Computed values

Crystal	System	Functional	Remark	Free-surface segregation energy from a substitutional site in bulk Rh (negative if bound) (solute on the Rh fracture surface) [eV]
Zn at the coincidence interface of Rh(111) with O-terminated α-quartz SiO2(0001)	one solute atom per 0.81 nm², matched at 13:4 surface cells, rotated by 13.9°, SiO2 strained by -1.5% and -1.5%	r²SCAN	not checked against measurements; an idealized interface, with no sites tried inside the SiO2; the host has moments that may be an artifact; the fracture surfaces are metastable; the bare oxygen-rich face may have a lower form	-1.25